How well do first-principles methods describe Rh2O3 (Pbcn)?

### Density
| source | value | notes |
|---|---|---|
| r2SCAN | 8.31 g/cm³ | calculated |
| HSE06 | 8.452 g/cm³ | calculated |
| lab | 8.35 g/cm³ | high-pressure orthorhombic, X-ray density |
| lab | 8.36 g/cm³ | II, orthorhombic Pbna, 298 K, X-ray density |
| lab | 8.28 g/cm³ | high-pressure orthorhombic, directly measured density |